| Compound | Space group | System | Theory | Remark | Result |
|---|---|---|---|---|---|
| the reaction Rh(CH3C(O)CHC(CH2)O)(CO)2* → Rh(CO)2* + CH3C(O)CHC(CH2)O* on Si-terminated MnP-type RhSi(011) (axes b < a < c) | - | - | r2SCAN+rVV10//rev-vdW-DF2 | the same calculation in rev-vdW-DF2 missed its lab check; only an estimate, as no saddle converged | activation barrier from the adsorbed reactant 0.08 eV |
| the aqueous cleavage of the Si-N bond of Si(NHSiH3)2F-NHSiH3 (a cluster model of silicon nitride) by H2PO4⁻ | - | 3 further explicit waters, etchant at 1 mol/L, associative path | ωB97M-V/SMD//B3LYP-D4 | this method missed its lab check | electronic energy of the product complex relative to the separated reactants -71.7 kJ/mol |
| gaseous GeH3(NEtMe) | - | - | PBE0-D3(BJ) | - | shortest Ge-H distance (centre to ligand) 1.527 Å; longest Ge-H distance (centre to ligand) 1.543 Å; Ge-N distance (centre to ligand) 1.836 Å; intrinsic atomic orbital charge on the central Ge 0.62 e; Bader charge on the central Ge 1.60 e |
| exit-channel complex of the gas-phase TiBr4 + AlH(CH3)2 → TiHBr3 + Al(CH3)2Br ligand exchange | - | singlet | ωB97M-V//ωB97X-D3(BJ) | not checked against measurements | enthalpy at 298 K relative to the separated reactants -89.0 kJ/mol |
| SrPd2Bi2 | P21/m | r2SCAN structure, axes b < a < c | PBEsol + Boltzmann transport with a constant mean free path | not checked against measurements; without dispersion, so weakly bound layers or chains may lie too far apart | transverse orbital magnetoresistance Δρ/ρ (averaged over three axes, with field times mean free path at 100 T nm) 3.5 %; transverse orbital magnetoresistance Δρ/ρ (averaged over three axes, with field times mean free path at 1000 T nm) 63 %; longitudinal orbital magnetoresistance Δρ/ρ (averaged over three axes, with field times mean free path at 100 T nm) 1.9 %; longitudinal orbital magnetoresistance Δρ/ρ (averaged over three axes, with field times mean free path at 1000 T nm) 24 % |
| gas-phase dissociative electron attachment e⁻ + GaMe2(dmae) → GaMe2⁻ + dmae | - | dmae: 2-dimethylaminoethoxo | r2SCAN-D4//ωB97X-D3(BJ) | not checked against measurements | thermochemical threshold energy at 0 K 3.44 eV |
| O-decorated Σ3(110) twist GB in bcc-Mo | - | interstitial, 1.19 solute atoms per nm² | DFT (r2SCAN) | - | shortest O-Mo distance 2.03 Å; Bader charge of the O solute -1.29 e; expansion normal to the boundary, relative to the clean one 0.05 Å |
| Si–O bond cleavage in the silicon oxynitride cluster model Si(NHSiH3)2(OH)-OSiH3 by F⁻ in aqueous solution | - | 3 further explicit waters, etchant at 1 mol/L, associative path | LC-ωPBE-D3(BJ)/SMD//B3LYP-D4 | this method missed its lab check | Gibbs energy barrier at 25 °C (largest rise from the reactants or any minimum reached first) 81.0 kJ/mol; log10 of the Eyring rate per bond in s⁻¹ (25 °C, 1 mol/L of etchant) -1.4 |
| gas-phase dissociative ionization e⁻ + SiMe2(vinyl) → SiMe(vinyl)⁺ + CH3 + 2 e⁻ | - | - | CCSD(T)//ωB97X-D3(BJ) | not checked against measurements | thermochemical threshold energy at 0 K 10.39 eV |
| the reaction Ti(CH3CH(CH3)O)4* + H* → Ti(CH3CH(CH3)O)3* + CH3CH(CH3)OH* on Si-terminated C54-TiSi2(111) | - | - | harmonic transition-state theory on rev-vdW-DF2 | this method missed its lab check on barriers; the saddle is only one stage's, and another may be higher; DFT didn't follow the whole path | log10 of the forward rate constant in s⁻¹ (200 °C, per site at unit coverages) -4.1; log10 of the forward rate constant in s⁻¹ (300 °C, per site at unit coverages) -1.0; log10 of the forward rate constant in s⁻¹ (400 °C, per site at unit coverages) 1.2; log10 of the backward rate constant in s⁻¹ (300 °C, per site at unit coverages) 3.3 |
| bare Ru(0001) | - | N atom (bonded to N, and to Ru of the surface) of intact adsorbed N2, coverage 0.99 per nm² | PBEsol ΔSCF on r2SCAN+rVV10 geometries | not checked against measurements | core-level N 1s binding-energy shift (relative to N bonded to N in gaseous N2, after adding the adsorbate-free surface's work function) -4.42 eV |
| InGaZnO4:Si (R3m) at a doping concentration of 7.7×10²⁰ cm⁻³ (6.25% of Zn replaced) | - | crystal with Ga and Zn in separate layers, periodic array of neutral dopants, at the undoped r2SCAN lattice, site symmetry m, no spin-orbit coupling | LAK on r2SCAN geometries | the same calculation in HSE06 missed its lab check | rise of the absorption edge (undoped host with as many electrons in rigid bands) 1.409 eV; optical effective mass (undoped host with as many electrons in rigid bands) 0.497 m_e; unscreened plasma energy (undoped host with as many electrons in rigid bands) 2.06 eV |
| low-density a-InGaZnO4 (ρ = 4.75 g/cm³) | - | O atom (bonded to 1 In, 1 Ga and 1 Zn; 2.49 Å from the defect) at interstitial H (charge -1; as H on metal; nearest metals Ga at 1.7 Å, In at 2.0 Å, In at 2.4 Å, In at 3.2 Å and Ga at 3.4 Å) | DFT (r2SCAN) | such values missed their lab check; a learned potential made the glass; usually not the lowest form at this charge | quadrupole coupling C_Q of ¹⁷O 5.39 MHz; field-gradient asymmetry η 0.29 |
| Mo adatom on Pd(111) | - | - | transition-state theory on PBEsol | the same calculation in r2SCAN+rVV10 missed its lab check on barriers; functionals disagree on its spin | rate per path of hopping in the easiest direction (25 °C) 8e+10 s⁻¹; rate per path of hopping in the easiest direction (100 °C) 1.8e+11 s⁻¹ |
| Co substituting for Sc at the Σ5 (210)[001] symmetric tilt grain boundary in L12 Al3Sc | - | 2.68 solute atoms per nm² | r2SCAN + Landauer transport | this method missed its lab check on pure metals' clean boundaries; may not be converged | specific resistance added to the clean boundary's 1.01 fΩ m²; specific resistance 2.54 fΩ m²; mean electron reflection probability 59.4 %; Landauer conductance per area 0.2336 ×10¹⁵ S/m² |
| Rh grown pseudomorphically on the clean TaC(100) surface | - | - | r2SCAN+rVV10 | - | biaxial misfit strain (positive if stretched) (against its own fcc (100)) 17.6 %; biaxial misfit strain (positive if stretched) (against bcc (100) at the same volume per atom) 4.7 % |